Simulation summary

crystal, space group, functional, average distance between each Pb atom and its closest neighbour [Å]
orthorhombic Pb2Sn2GeSTe4, #44, r²SCAN, 3.066